Computed values

* ligand-exchange reaction CpNi(allyl) + SiH2Cl2 → CpNiH + SiHCl2CH2CHCH2 in the gas phase: PW6B95-D3(BJ)//ωB97X-D3(BJ) (remark: not checked against measurements; the saddle lies below the separated products) activation enthalpy at 298 K relative to the separated reactants on the triplet surface 65.4 kJ/mol
* the gas-phase reaction SbH2Et → SbH + C2H6: PBE0-D3(BJ) (remark: not checked against measurements; the products need a change of spin) enthalpy of activation, ΔH‡, at T = 298 K for one step 172.6 kJ/mol, entropy change from reactants to transition state at 298 K and 1 bar, one step 6 J/(mol K)
* the gas-phase reaction BH2(NEtMe) → BH3 + MeN=CHMe: r²SCAN-D4//PBE0-D3(BJ) (remark: not checked against measurements; the saddle lies below the separated products) enthalpy of activation, ΔH‡, at T = 298 K for one step 195.6 kJ/mol
* protonolysis reaction MoOCl4(g) + HCOOH(g) → MoO(HCOO)Cl3(g) + HCl(g): PBE0-D3(BJ)//ωB97X-D3(BJ) (remark: the same calculation in ωB97M-V missed its lab check on activation energies; the saddle lies below the separated products) singlet TS enthalpy relative to isolated reactants (T = 298 K) -2.8 kJ/mol
* gas-phase reaction SiH2I2 → SiHI + HI: ωB97M-V (remark: not checked against measurements; the saddle lies below the separated products) enthalpy of activation, ΔH‡, at T = 298 K for one step 241.0 kJ/mol, ΔG‡ (298 K, 1 bar), one step 236 kJ/mol, ΔG‡ (500 K, 1 bar), one step 233 kJ/mol, ΔG‡ (700 K, 1 bar), one step 230 kJ/mol, entropy change from reactants to transition state at 298 K and 1 bar, one step 16 J/(mol K)
* gas-phase protolysis WOCl4 + (CH3)2NNH2 → WO(CH3N(CH3)NH)Cl3 + HCl: PW6B95-D3(BJ)//ωB97X-D3(BJ) (remark: the same calculation in ωB97M-V missed its lab check on activation energies) singlet TS enthalpy relative to isolated reactants (T = 298 K) -28.0 kJ/mol
* gas-phase reaction ZnH(NEtMe) → ZnH(NHMe) + C2H4: ωB97M-V//PBE0-D3(BJ) (remark: not checked against measurements) enthalpy of activation, ΔH‡, at T = 298 K for one step 270.2 kJ/mol, ΔG‡ (298 K, 1 bar), one step 270 kJ/mol, ΔG‡ (500 K, 1 bar), one step 270 kJ/mol, ΔG‡ (700 K, 1 bar), one step 269 kJ/mol
* ligand redistribution Si(OCH3)4(g) + Al(CH3)3(g) → Si(CH3)(OCH3)3(g) + Al(CH3O)(CH3)2(g): PW6B95-D3(BJ)//ωB97X-D3(BJ) (remark: not checked against measurements) singlet TS enthalpy relative to isolated reactants (T = 298 K) 13.9 kJ/mol
* gas-phase silylation Al(CH3CH(CH3)O)(CH3)2 + SiH4 → Al(SiH3)(CH3)2 + CH3CH(CH3)OH: r²SCAN-D4//ωB97X-D3(BJ) (remark: not checked against measurements; the saddle lies below the separated products) singlet TS enthalpy relative to isolated reactants (T = 298 K) 98.4 kJ/mol
* gas-phase reaction Si(CH3)3(NHSi(CH3)3) + Si(OH)(OSiH3)3 → Si(OH)(CH3)3 + Si(CH3)3(NHSi(OSiH3)3), second reactant: a molecular model of a lone silanol; surface modeled: silica: r²SCAN-D4//ωB97X-D3(BJ) (remark: not checked against measurements) singlet TS enthalpy relative to isolated reactants (T = 298 K) 90.4 kJ/mol
* gas-phase reaction WOCl4 + NH3 → WOCl3(NH2) + HCl: ωB97M-V//PBE0-D3(BJ) (remark: not checked against measurements; the barrier from the reactants' complex may be much higher) enthalpy of activation at 298 K (one step, relative to separated reactants) 61.2 kJ/mol, one-step free-energy barrier at T = 298 K and p = 1 bar, measured from the isolated reactants 104 kJ/mol, one-step free-energy barrier at T = 500 K and p = 1 bar, measured from the isolated reactants 133 kJ/mol, one-step free-energy barrier at T = 700 K and p = 1 bar, measured from the isolated reactants 162 kJ/mol
* gas-phase reaction WF6 + SiH4 → WHF5 + SiH3F: ωB97M(2)//PBE0-D3(BJ) (remark: not checked against measurements) enthalpy of activation at 298 K (one step, relative to separated reactants) 112.0 kJ/mol
* gas-phase reaction SiF3CH3 → CH3F + SiF2: PBE0-D3(BJ) (remark: the same calculation in ωB97M-V missed its lab check on main-group barriers) ΔH‡ at 298 K for one step 501.4 kJ/mol, Eyring activation entropy at 298 K and 1 bar (single step) 19 J/(mol K)
* gas-phase reaction between MoO2Cl2 and CH3OH yielding the addition product MoO(CH3O)(OH)Cl2: PW6B95-D3(BJ)//ωB97X-D3(BJ) (remark: not checked against measurements) singlet TS enthalpy relative to isolated reactants (T = 298 K) 62.3 kJ/mol
* the gas-phase reaction Mg(NEtMe)2 → MgH(NEtMe) + MeN=CHMe: ωB97M-V//PBE0-D3(BJ) in PySCF (remark: not checked against measurements; the saddle lies below the separated products) enthalpy of activation, ΔH‡, at T = 298 K for one step 118.8 kJ/mol
* gas-phase reaction CoCp(CO)2 + HF → CoF(CO)2 + CpH: PBE0-D3(BJ) (remark: not checked against measurements; the products need a change of spin; the barrier from the reactants' complex may be much higher) enthalpy of activation at 298 K (one step, relative to separated reactants) 131.6 kJ/mol, Eyring activation entropy of one step at 298 K and 1 bar, with separated reactants as reference -134 J/(mol K)